Crystal  Functional  Result
threefold vacancy beside Ti in HfO2 at Δμ(O) = −4 eV  HSE  thermal trap depth of the first electron 2.48 eV; vertical excitation energy of the first trapped electron to the conduction band edge 3.53 eV; U (correlation energy) 0.724 eV; binding energy 0.527 eV
Sr–V_O pair (threefold O site) in ZrO2 at Δμ(O) = −2 eV  HSE  thermal trap depth of the first electron 1.30 eV; ionic relaxation energy for the first excess electron 0.960 eV; binding energy 1.53 eV